Formula; Space group; Functional; Result
Rb2Pb2O3; I213, No. 199; r2SCAN; "minimum lead–oxygen bond distance d_min 2.18 Å; minimum rubidium–oxygen bond distance d_min 2.98 Å"
CaLa2GaO; P4/mmm, No. 123; r2SCAN; "minimum calcium–oxygen bond distance d_min 2.38 Å; minimum lanthanum–oxygen bond distance d_min 2.52 Å; minimum lanthanum–gallium bond distance d_min 3.46 Å"
SrPtCuGa5; Imm2, No. 44; r2SCAN; "minimum copper–gallium bond distance d_min 2.33 Å; minimum platinum–gallium bond distance d_min 2.43 Å; minimum strontium–copper bond distance d_min 3.25 Å"
Sr6CdZr(BO3)6; R-3; r2SCAN; "minimum boron–oxygen bond distance d_min 1.36 Å; minimum zirconium–oxygen bond distance d_min 2.07 Å; minimum cadmium–oxygen bond distance d_min 2.34 Å; minimum strontium–oxygen bond distance d_min 2.48 Å"